crystal	symmetry	case	method	remark	result
Mg/Mo co-doped zinc-blende GaN (25% Mg and 8.33% Mo, as fractions of cation sites)	-	stress-free, one quasi-random Ga32Mg12Mo4N48 cell	DFT (LDA)	not checked against measurements	energy relative to the wurtzite phase -19.4 meV per formula unit
monoclinic HfO2	P2_1/c, No. 14	nitrogen–indium complex (N_O–In_Hf), in its lowest form at each charge	DD-r2SCAN	not checked against measurements	relaxation volume (charge +1, Fermi level at the valence band top) 5.0 Å³; relaxation volume (charge +1, Fermi level at the conduction band bottom) 6.2 Å³
amorphous In-Ga-Zn oxide (In:Ga:Zn = 1:2:1)	-	O atom (of a hydroxyl; neighbours In at 2.17 Å (which has 6 O), In at 2.21 Å (6 O), In at 2.63 Å (5 O); H at 0.972 Å; 0.97 Å from the defect) at an O vacancy with two H 2.2 and 4.7 Å away (charge +2; as one H on metal and a hydroxyl; the missing O was bonded to 2 In, 1 Ga and 1 Zn; the metals nearest to the vacant site are Zn at 2.0 Å, Ga at 2.1 Å, In at 2.5 Å, In at 2.9 Å and Ga at 3.2 Å)	DFT-r2SCAN	not checked against measurements; a learned potential made the glass; without the cell's charged background, about 0.2 eV higher per unit of positive charge; with the core hole its sign may differ	initial-state O 1s binding-energy shift (relative to its element's mean in the defect-free film) 0.83 eV; initial-state O 1s binding-energy shift (relative to the same atom without the defect) 1.16 eV
reaction NiCp(NO)* → Ni(cyclo[CCHCHCHCH])(NO)* + H* on Si-terminated NiSi2(111) precovered with 5.2 CH3 per nm²	-	1.15 nm² cell	r2SCAN+rVV10//rev-vdW-DF2	the same calculation in rev-vdW-DF2 missed its lab check on clean surfaces' barriers; it binds differently on the clean surface	energy of the transition state less that on the clean surface, both relative to the gas 0.76 eV